First-principles data

r2SCAN run on amorphous Ga2O3, Ga atom (bonded to 5 O; 3.48 Å from the defect) at interstitial H (charge -1; as H on metal; nearest metals Ga at 1.6 Å, Ga at 2.4 Å, Ga at 2.6 Å, Ga at 2.9 Å and Ga at 2.9 Å) (remark: such values missed their lab check; a learned potential made the glass; the structure isn't a minimum in HSE06; usually not the lowest form at this charge) finished: ⁷¹Ga QCC (C_Q) = 11.6 MHz, asymmetry ηQ of the quadrupole coupling tensor = 0.88
HSE06 on r2SCAN geometries run on amorphous InGaZnO4 quenched at 3 K/ps, Ga atom (bonded to 5 O; 3.98 Å from the defect) at interstitial H (charge -1; as H on metal; nearest metals In at 1.8 Å, Ga at 1.9 Å, Ga at 2.5 Å, Ga at 2.8 Å and In at 3.8 Å) (remark: such values missed their lab check; a learned potential made the glass; usually not the lowest form at this charge; includes a lasting rearrangement of the glass) finished: ⁷¹Ga QCC (C_Q) = -22.0 MHz
r2SCAN run on amorphous In-Ga-Zn oxide (In:Ga:Zn = 2:3:1), Ga atom (bonded to 4 O; to 5 O without the defect; 2.25 Å from the defect) at an O vacancy (charge 0; the missing O was bonded to 1 In and 3 Ga; nearest metals In at 1.8 Å, Ga at 2.0 Å, Ga at 2.3 Å, Ga at 2.3 Å and Zn at 3.5 Å) (remark: such values missed their lab check; a learned potential made the glass) finished: ⁷¹Ga QCC (C_Q) = -14.2 MHz, asymmetry ηQ of the quadrupole coupling tensor = 0.13
r2SCAN run on amorphous In-Ga-Zn oxide (In:Ga:Zn = 3:1:2), Ga atom (bonded to 4 O and 1 H; to 5 O without the defect; 1.91 Å from the defect) at an O vacancy holding one H (charge -1; as H on metal; the missing O was bonded to 2 In, 1 Ga and 1 Zn; nearest metals Zn at 1.9 Å, Ga at 2.0 Å, In at 2.1 Å, In at 2.4 Å and Ga at 3.4 Å) (remark: such values missed their lab check; a learned potential made the glass; it may ionize in a larger cell; metals trap two of the electrons, and in HSE06 such forms are almost never as stable as charge +1) finished: ⁷¹Ga QCC (C_Q) = 9.6 MHz, asymmetry ηQ of the quadrupole coupling tensor = 0.88
r2SCAN run on indium gallium oxide (amorphous, 1 In per 1 Ga), Ga atom (bonded to 5 O; 3.68 Å from the defect) at interstitial H (charge -1; as a hydroxyl; nearest metals Ga at 2.5 Å, In at 2.6 Å, Ga at 2.8 Å, In at 3.2 Å and In at 3.3 Å) (remark: such values missed their lab check; a learned potential made the glass; metals trap two of the electrons, and in HSE06 such forms are almost never as stable as charge +1) finished: ⁷¹Ga QCC (C_Q) = 16.7 MHz, asymmetry ηQ of the quadrupole coupling tensor = 0.16
r2SCAN with semicore states run on gallium zinc oxide (amorphous, 2 Ga per 1 Zn), Ga atom (bonded to 4 O at 1.83 to 1.87 Å), defect-free, quenched sample 2 (remark: such values missed their lab check; a learned potential made the glass) finished: ⁷¹Ga QCC (C_Q) = 17.6 MHz
HSE06 on r2SCAN geometries run on amorphous InGaZnO_x (In/Ga/Zn molar ratio 1/3/2), Ga atom (bonded to 4 O; 3.65 Å from the defect) at interstitial H (charge -1; as a hydroxyl; nearest metals Ga at 2.4 Å, In at 2.7 Å, In at 2.8 Å, Ga at 3.1 Å and Zn at 3.4 Å) (remark: such values missed their lab check; a learned potential made the glass; metals trap two of the electrons, and in HSE06 such forms are almost never as stable as charge +1) finished: ⁷¹Ga QCC (C_Q) = 14.9 MHz
r2SCAN run on amorphous In-Ga-Zn oxide (In:Ga:Zn = 2:2:1), Ga atom (bonded to 5 O at 1.84 to 2.24 Å), defect-free, quenched sample 1 (remark: such values missed their lab check; a learned potential made the glass) finished: ⁷¹Ga QCC (C_Q) = -18.2 MHz, asymmetry ηQ of the quadrupole coupling tensor = 0.89
r2SCAN run on amorphous InGaZnO_x (In/Ga/Zn molar ratio 1/2/1), Ga atom (bonded to 4 O at 1.81 to 1.92 Å) (the 3rd highest in coupling of 3 such), defect-free, quenched sample 2 (remark: such values missed their lab check; a learned potential made the glass; the sign means little, as η is near 1) finished: ⁷¹Ga QCC (C_Q) = -21.7 MHz, asymmetry ηQ of the quadrupole coupling tensor = 0.93
r2SCAN run on indium gallium oxide (amorphous, 1 In per 2 Ga), Ga atom (bonded to 6 O; to 5 O without the defect; 3.55 Å from the defect) at an O vacancy (charge +2; the missing O was bonded to 1 In and 2 Ga; nearest metals In at 1.9 Å, Ga at 2.0 Å, Ga at 2.1 Å, In at 3.3 Å and In at 3.4 Å) (remark: such values missed their lab check; a learned potential made the glass; includes a lasting rearrangement of the glass) finished: ⁷¹Ga QCC (C_Q) = -7.8 MHz, asymmetry ηQ of the quadrupole coupling tensor = 0.62
HSE06 on r2SCAN geometries run on gallium zinc oxide (amorphous, 1 Ga per 1 Zn), Ga atom (bonded to 4 O; 2.36 Å from the defect) at an O vacancy (charge +2; the missing O was bonded to 2 Ga and 2 Zn; nearest metals Ga at 1.8 Å, Ga at 2.4 Å, Zn at 2.5 Å, Zn at 2.8 Å and Zn at 2.8 Å) (remark: such values missed their lab check; a learned potential made the glass; includes a lasting rearrangement of the glass) finished: ⁷¹Ga QCC (C_Q) = -14.6 MHz
LAK on r2SCAN geometries run on amorphous InGaZnO_x (In/Ga/Zn molar ratio 1/3/6), Ga atom (bonded to 4 O; 3.94 Å from the defect) at an O vacancy (charge +2; the missing O was bonded to 1 Ga and 3 Zn; nearest metals Zn at 1.9 Å, Zn at 2.4 Å, Ga at 2.8 Å, Zn at 3.0 Å and Zn at 3.1 Å) (remark: such values missed their lab check; a learned potential made the glass) finished: ⁷¹Ga QCC (C_Q) = 14.6 MHz
HSE06 on r2SCAN geometries run on amorphous In-Ga-Zn oxide (In:Ga:Zn = 2:1:1), Ga atom (bonded to 5 O; to 4 O without the defect; 3.51 Å from the defect) at an O vacancy holding one H (charge +1; as H on metal; the missing O was bonded to 1 Ga and 2 Zn; nearest metals Ga at 1.9 Å, Zn at 2.0 Å, Zn at 2.8 Å, Zn at 3.0 Å and Zn at 3.3 Å) (remark: such values missed their lab check; a learned potential made the glass; the sign means little, as η is near 1) finished: ⁷¹Ga QCC (C_Q) = 13.4 MHz
r2SCAN with semicore states run on amorphous In-Ga oxide (In:Ga = 1:5), Ga atom (bonded to 4 O at 1.82 to 1.87 Å) (the higher in coupling of 2 such), defect-free, quenched sample 2 (remark: such values missed their lab check; a learned potential made the glass) finished: ⁷¹Ga QCC (C_Q) = 22.8 MHz
HSE06 on r2SCAN geometries run on amorphous InGaZnO_x (In/Ga/Zn molar ratio 1/1/2), Ga atom (bonded to 4 O at 1.81 to 1.88 Å), defect-free, quenched sample 3 (remark: such values missed their lab check; a learned potential made the glass) finished: ⁷¹Ga QCC (C_Q) = 17.1 MHz
HSE06 on r2SCAN geometries run on gallium zinc oxide (amorphous, 5 Ga per 1 Zn), Ga atom (bonded to 5 O; 3.13 Å from the defect) at an O vacancy (charge +2; the missing O was bonded to 3 Ga and 1 Zn; nearest metals Ga at 2.1 Å, Ga at 2.3 Å, Ga at 2.8 Å, Zn at 2.9 Å and Ga at 3.1 Å) (remark: such values missed their lab check; a learned potential made the glass; includes a lasting rearrangement of the glass) finished: ⁷¹Ga QCC (C_Q) = 20.3 MHz